## [Ag(NH3)4]⁺ dissolved in water, tetrahedral coordination, spin singlet
B3LYP-D4/C-PCM with no outer waters results
shortest bond length from Ag to ammonia: 2.389 Å
longest bond length from Ag to ammonia: 2.397 Å